{"formula": "Au₂GaSn₂", "sg": "Cmc2₁", "xc": "GGA-PBEsol", "formation energy [eV/atom]": -0.15}